crystal	system	theory	mean length of its Si–Si bonds with the surface prior to the kick [Å]	pre-kick Si-Cl bond length in the group [Å]	total Bader charge of the group before recoil [e]
H-terminated Si(100)-(2×1) (initially one H per dimer atom) with 1.7 H atoms per nm² replaced by Cl	recoil ejection of SiCl from the surface, recoil group: whole SiCl, direction: outward normal, Si-Si bonds to surface: 3, depth of group's Si below highest atom: 1.95 Å, cell: 1.18 nm², temperature: 0 K	r²SCAN	2.37	2.08	-0.13